Task: estimate the ωB97M-V with measured sublimation enthalpies result for the reaction Rh(C2H4)2(acac)(g) + 3/2 N2H4(g) → Rh(s) + 2 C2H4(g) + 3 HCN(g) + 2 CO(g) + 5 H2(g) (acac: acetylacetonate) (remark: this method missed its lab check).
Answer: reaction enthalpy at 298 K 4.25 eV

Task: estimate the RPBE//r²SCAN+rVV10 result for the reaction SiH3* → SiH3(g) (desorption of a radical) at a surface Si atom on 4H-SiC(0001) with H on all other sites (adjacent Si-H group, surface supercell of 0.98 nm²) (remark: not checked against measurements).
Answer: reaction energy for desorption 2.52 eV

Q: What does DFT (r2SCAN) give for an O atom (bonded to 3 Ga; 2.55 Å from the defect) at interstitial H (charge -1; as H on metal; nearest metals Ga at 1.5 Å, Ga at 2.9 Å, Ga at 2.9 Å, Ga at 3.0 Å and Ga at 3.3 Å) in Ga2O3 in the amorphous phase (remark: not checked against measurements; a learned potential made the glass; usually not the lowest form at this charge; without the cell's charged background, about 0.2 eV higher per unit of positive charge; with the core hole its sign may differ)?
A: The initial-state contribution to the O 1s binding energy shift from the average over O atoms in the defect-free film is -0.67 eV and the defect-induced initial-state shift in the O 1s binding energy of the same atom is -0.79 eV.

Q: What does HSE06-D3(BJ)//r²SCAN+rVV10 give for the reaction C6H11O* + H2 → C6H12O + H* at a full inhibitor layer of 3-hexyne (bound by hexyne + H* → C6H11*; 2.8 per nm²) on model native oxide of Cu: Cu2O(100), bridging OH coverage 5.6 per nm² (1.43 nm² periodic slab model) (remark: r2SCAN+rVV10 missed its lab check on layers' densities and losses; an unconfirmed saddle)?
A: The ΔE‡ (from the adsorbed state) is 1.06 eV and the energy of the transition state with respect to the separated reactants is 1.01 eV.

Task: estimate the scalar-relativistic PBE0 result for the isolated neutral Tl–Tl diatomic system (lowest state found, referenced to the free atoms) (remark: not checked against measurements; lacks spin-orbit coupling, which matters here).
Answer: two-body interaction energy at 2 Å separation 5.109 eV, two-body interaction energy at 2.2 Å separation 1.458 eV, two-body interaction energy at 2.4 Å separation -0.118 eV and two-body interaction energy at 2.6 Å separation -0.742 eV

Task: estimate the transition-state theory on r²SCAN+rVV10 result for the reaction O-H* + Ru(tmm)(CO)3 → O-Ru(CO)3(tmm·H)* (Ru(tmm)(CO)3 = tricarbonyl(trimethylenemethane)ruthenium) on amorphous Si2N2O (1.7 NH2/nm², 3.4 OH/nm², 3.4 NH/nm²) (1.18 nm² periodic slab, gas held at 10 Pa) (remark: this method missed its lab check on sticking probabilities; its edge-sharing tetrahedra may be unusually reactive; one patch of a glass that a learned potential made; the product can fall back, so it assumes a further step that takes 1 s; the slab has a lower form).
Answer: log10 of the site-normalized net reaction rate in s⁻¹ at 150 °C, with competing channels neglected -8.3, log10 of the site-normalized net reaction rate in s⁻¹ at 250 °C, with competing channels neglected -9.4, log10 of the site-normalized net reaction rate in s⁻¹ at 350 °C, with competing channels neglected -10.1 and log10 of the site-normalized net reaction rate in s⁻¹ at 450 °C, with competing channels neglected -10.6

Task: estimate the scalar-relativistic MP2 result for an isolated neutral Ar–Bi atom pair (lowest state found, referenced to the free atoms) (remark: not checked against measurements).
Answer: two-body interaction energy at 0.4 Å separation 4067.9 eV, two-body interaction energy at 0.45 Å separation 2898.4 eV, two-body interaction energy at 0.5 Å separation 2125.0 eV, two-body interaction energy at 0.6 Å separation 1223.4 eV, two-body interaction energy at 0.7 Å separation 731.4 eV and two-body interaction energy at 0.8 Å separation 451.5 eV

Task: estimate the LAK ΔSCF on r²SCAN geometries result for an O atom (bonded to 1 Ti at 2.23 Å and 4 Hf at 2.27 to 2.52 Å; 2.2 Å into the amorphous HfO2 from the electrode's outer plane) in a stack of amorphous HfO2 between TiN(001) electrodes (remark: atoms' shifts narrowly missed their lab check; one small model of the interface; the stack has a lower, rebuilt form; the oxide's binding energies are probably too high).
Answer: O 1s binding energy relative to the Fermi level, calibrated to one measured line 531.32 eV

Task: estimate the DFT (r2SCAN) result for an O atom (bonded to 1 In and 3 Zn; 3.52 Å from the defect) at an O vacancy holding two H (charge +2; as one H on metal and a hydroxyl; the missing O was bonded to 3 In and 1 Zn; nearest metals Zn at 1.8 Å, In at 2.1 Å, In at 2.4 Å, In at 2.4 Å and Ga at 3.8 Å) in amorphous 2:1:1 indium-gallium-zinc oxide (remark: not checked against measurements; a learned potential made the glass; without the cell's charged background, about 0.2 eV higher per unit of positive charge; with the core hole its sign may differ).
Answer: initial-state contribution to the O 1s binding energy shift from the average over O atoms in the defect-free film 0.06 eV and defect-induced initial-state shift in the O 1s binding energy of the same atom 0.06 eV

Q: What does DFT (r2SCAN) give for Li on Zn's site next to a vacancy of O in wurtzite ZnO in P63mc (charge -1, atom: O with 1 Li at 1.90 Å and 3 Zn at 1.93 to 1.94 Å, 1.9 Å from the defect) (remark: the vacancy's electrons may be shared out unevenly)?
A: The net Bader charge on O in the ground state is -1.31 e and the change in O Bader charge relative to the perfect crystal is -0.04 e.

Task: estimate the rev-vdW-DF2 result for adsorbed BBB on Ru(0001).
Answer: net adsorbate charge (Bader partitioning of the electron density) -0.21 e, ΔWF on adsorption, 1.02 nm² per adsorbate 0.09 eV and highest harmonic vibrational frequency of the adsorbate 926 cm-1

Task: estimate the DFT (LDA) result for wz-Al0.75Sc0.25N:Ca,Hf with 2.08% Ca and 2.08% Hf as percentages of all cation sites (stress-free, one Al34Sc12HfCaN48 SQS, most favourable unconstrained ferroelectric reversal path identified in a cell of 48 f.u.) (remark: not checked against measurements).
Answer: ferroelectric switching barrier 73.8 meV per formula unit

Q: What does r²SCAN + T-matrix and Boltzmann transport give for B incorporated on the In sublattice in InAs (neutral, defect concentration 1 × 10²⁰ cm⁻³) (remark: this method missed its lab check; the host's gap nearly or wholly closes in this functional)?
A: The average inverse relaxation time for phonon-defect scattering at 0.5 THz (force-constant change ΔK only) is 0.072 ns⁻¹, the average inverse relaxation time for phonon-defect scattering at 1 THz (force-constant change ΔK only) is 2.6 ns⁻¹, the average inverse relaxation time for phonon-defect scattering at 1.5 THz (force-constant change ΔK only) is 32 ns⁻¹ and the average inverse relaxation time for phonon-defect scattering at 2 THz (force-constant change ΔK only) is 73 ns⁻¹.

Task: estimate the HSE06 on r²SCAN geometries result for an O atom (bonded to 3 In and 1 Zn; 3.25 Å from the defect) at an O vacancy (charge +2; the missing O was bonded to 2 In and 2 Zn; nearest metals In at 2.4 Å, Zn at 2.7 Å, In at 2.8 Å, Zn at 3.2 Å and In at 3.6 Å) in amorphous In-Ga-Zn oxide (In:Ga:Zn = 2:1:2) (remark: such values missed their lab check; a learned potential made the glass; includes a lasting rearrangement of the glass; the sign means little, as η is near 1).
Answer: ¹⁷O quadrupole coupling C_Q (eQV_zz/h) -3.68 MHz

Q: What does rev-vdW-DF2 give for adsorbed MoOBr2 on Mo(110) (remark: some starts fell apart, so it may be short-lived)?
A: The shortest Mo_ads–Mo_surf distance is 2.42 Å, the shortest Br–Mo bond length between adsorbate and surface is 2.77 Å, the shortest O–Mo bond length between adsorbate and surface is 2.10 Å, the length of the longest Mo-Br bond within the adsorbed species is 2.79 Å and the adsorbate Mo–O bond length is 2.32 Å.

Q: What does r²SCAN + spin-orbit coupling + Boltzmann transport with a constant mean free path give for PdLi2 in P6/mmm, no. 191 (r2SCAN-relaxed structure) (remark: the same calculation in r2SCAN missed its lab check; the lattice has imaginary phonons at 295 K in one or more functionals; so anisotropic that a polycrystal's value can lie far from the mean)?
A: The nH(295 K) from the magnitude of the mean Hall coefficient is 2.81 ×10²² cm⁻³ and the 295 K Hall mobility per nm of MFP is 1.74 cm² V⁻¹ s⁻¹.